Simulation summary

bismuth oxysulphide(001) in No. 58, 7.6 Å slab
functional: LDA
theoretical energy gap: 1.64 eV

Zr<sub>3</sub>GaN in No. 63
functional: vdW-DF3-opt2
remark: doubtful: it includes the strain energy of another functional's geometry
enthalpy of formation: -1.18 eV per atom

TiVC2 in P63/mmc, (11-20) surface, 4.5 Å film
functional: HSE06
remark: doubtful: the cells may be in different spin or electronic states, so their differences needn't come from the stated change
density of states within about 0.2 eV of the Fermi energy: 0.340 states/eV per atom

orthorhombic NbSc2NaN4 in Fmm2
functional: HSE06
directionally averaged hole effective mass (harmonic mean): 1.588 mₑ

YRhPO in No. 129
functional: PBEsol+DMFT
largest long-lived d-shell local moment in the paramagnetic state: 0.124 μB
maximum equal-time d-shell moment: 1.205 μB
quasiparticle mass enhancement factor m*/m<sub>b</sub>: 1.108

ordered MgZr<sub>0.5</sub>Ti<sub>0.5</sub>, (110) film, thickness t ≈ 8 Å
functional: HSE06
density of states within about 0.2 eV of the Fermi energy: 0.711 states/eV per atom

Ti2Ga in Cmcm, Hf substituting for Ti (next to 6 Ga and 6 Ti), 12.5% Hf
functional: TASK
density of states within about 0.4 eV of the Fermi energy: 0.773 states/eV per atom

LiYS2 in I41/amd
functional: LDA
volume per atom: 19.2 Å^3/atom

H<sub>6</sub>PNO<sub>4</sub> in No. 122, Sb<sub>P</sub>, 1-in-4 replacement
functional: r2SCAN
a-axis lattice constant: 7.448 Å
lattice constant c: 7.818 Å
mean dopant–neighbour distance over the 4 closest atoms: 1.879 Å
lattice volume change on a per-atom basis: 5.604 %

Nb<sub>2</sub>W<sub>5</sub>C<sub>2</sub>N<sub>5</sub> in No. 187
functional: r2SCAN
enthalpy of formation: -0.59 eV per atom

Sr2Ga2Ge in C2/m, neutral Sr interstitial, 30-atom cell, from the pure elements
functional: r²SCAN+D3(BJ)-ATM+SOC
remark: doubtful: it includes the strain energy of another functional's geometry
E<sub>form</sub>: 1.79 eV

TiAl<sub>7</sub> in No. 225, neutral Vac<sub>Ti</sub>, 32-atom cell, Ti-rich growth conditions
functional: LDA
remark: doubtful: it includes the strain energy of another functional's geometry
E<sub>form</sub>: 1.40 eV

RhCu<sub>2</sub>In(100) in No. 119, 3.9 Å slab
functional: r²SCAN+SOC
work function φ: 4.36 eV

Ga<sub>3</sub>Al<sub>5</sub>P<sub>7</sub>As in No. 160, B<sub>Ga</sub> (site 1 of 3), 1-in-9 replacement
functional: HSE06
theoretical widest gap in the density of states around E<sub>F</sub>: 2.043 eV
theoretical energy separation between the highest filled and lowest empty states: 2.043 eV

Heusler MnCo2Si in Fm-3m, Ru substituting for Mn, 1 in 8
functional: r2SCAN
substitution energy E<sub>sub</sub>: 1.32 eV

epsilon-InSe in P-6m2, Au substituting for Se (site 1 of 2), 1 in 16
functional: vdW-DF-C09
remark: doubtful: the moment doesn't fit the electron count, so bands are partly filled on this k-mesh
total spin moment per cell: 0.895 μB
highest spin moment of any atom: 0.166 μB